DFT results

compound, case, functional, remark, "Zn 2p3/2 BE (vs. E_vac of the adsorbate-free surface, one-point calibration to experiment) [eV]"
hydroxylated wurtzite ZnO(0001) (5.6 bridging OH/nm²), "surface Zn atom (bonded to 5 O; 1.1 Å below the adsorbate-free surface's top heavy atom; one of 2 alike) beside intact adsorbed SiMe3(NMe2), surface coverage 0.92 nm⁻²", r2SCAN ΔSCF on r2SCAN+rVV10 geometries, "its lab check passed, but had no case like this; the slab has an unscreened polarization field; the slab's own field lowers the top's lines by roughly 0.2 eV against the substrate's; its calibration, in a metal, may not carry over; a bond of the surface opens", 1024.26